Calculated properties

We ran r2SCAN+rVV10 on In7CrAs8S32 in C2 (remark: the magnetic order is undecided) and found that its net magnetic moment is 0.1 μB per atom.
When ordered BiTe0.5S2.5(011) in Cmcm is calculated with r2SCAN+rVV10 (remark: perhaps lowered by a distortion), the surface energy is 0.2 J/m².
We ran r²SCAN on Ta8Mo in I4/mmm and found that its formation energy is 0.0 eV per atom.
When Sr3Hf2O7(010) in Ccce is calculated with the study of adsorption in HSE06 (starting from r2SCAN's structures), the adsorption energy of F by HSE06 is 0.89 eV.
We ran DD-r2SCANH with spin-orbit coupling on Ag2CdSiTeSe3 in Cm and found that its calculated band gap is 1.4 eV.
We ran RPBE on Hf2ZnN(10-10) in P63/mmc and found that its adsorption energy of whole N2 in RPBE is -0.80 eV.
When the (201) surface of Ti2TcSi6 in C222 is calculated with r²SCAN, the work function is 4.3 eV.
When Sn4As3 in R-3m is calculated with r²SCAN, the net magnetic moment is 0.0 μB per atom.